First-principles data

## Li2MgZnSb2 (Pmc21)
HSE results
formation enthalpy: -0.5 eV per atom

## MgSO4 (Cmcm)
r2SCAN+rVV10 results
formation enthalpy: -2.2 eV per atom
measured: formation enthalpy -1284.9 kJ/mol, or -2.2195 eV/atom (298 K)

## Sr5Tl4I2 (I4/mmm)
r2SCAN+rVV10 results
spin polarization P of the electric current (P < 0 for minority spin): 0.0 %
r.m.s. velocity on the Fermi surface: 8.59 10⁵ m/s
ħω_p (minimum over directions): 0.26 eV
resistivity–mean free path product: 27.2 10⁻¹⁶ Ω m²
best-axis resistivity scaling figure of merit ρ_0 × λ: 18.2 10⁻¹⁶ Ω m²
ħω_p (largest principal component): 4.90 eV

## TiSnO4 (Cmm2)
Slack's formula on r2SCAN's elastic constants results
κ_lat at 300 K from Slack's equation: 23.8 W/(m K)

## MgZnAl (Amm2)
r²SCAN results
formation enthalpy: -0.1 eV per atom

## Ba5SrPtHg2 (I4mm)
r²SCAN results
formation enthalpy: -0.5 eV per atom

## InBAs2 (I-42d)
r2SCAN, of the electrons alone results
refr. index: 3.525
linear birefringence: 0.194

## TlNbTe2 (R3m)
vdW-DF3-opt2 results
density: 8.38 g cm⁻³
formation energy with respect to competing phases: 8 meV/atom
N(E_F): 0.34 per eV per atom